Simulation summary

formula, system, functional, remark, result
gaseous Cr(C2H4)(CO)4⁺, "quartet, cation of: tetracarbonyl(ethylene)chromium", ωB97X-D3(BJ), a ground state's spin is unsure, Hirshfeld charge of the chromium atom 0.34 e; Hirshfeld partial charge on the coordinated ethylene 0.23 e; sum of the C and O Hirshfeld charges in each carbonyl ligand 0.11 e; Hirshfeld atomic spin population of chromium 2.69; stockholder spin population of the C2H4 ligand 0.10; spin population per CO ligand (Hirshfeld) 0.04
gaseous Cr(CO)4(PH3)⁻, "doublet, anion of: tetracarbonyl(phosphine)chromium", ωB97X-D3(BJ), -, Hirshfeld charge of the chromium atom 0.08 e; least positive Hirshfeld partial charge among the CO ligands -0.31 e; highest net charge on an individual carbonyl ligand from Hirshfeld population analysis -0.25 e; Hirshfeld (stockholder) charge on the phosphane ligand 0.02 e; Hirshfeld atomic spin population of chromium 0.39; lowest integrated Hirshfeld spin density on a single carbonyl ligand -0.02